Calculated properties

- triclinic Rb3Ag2Cu2O8 in P-1: r2SCAN meta-GGA O p contribution to the DOS at the Fermi level 75 %
- monoclinic KAgCuO4 in C2/m: r2SCAN meta-GGA O p contribution to the DOS at the Fermi level 79 %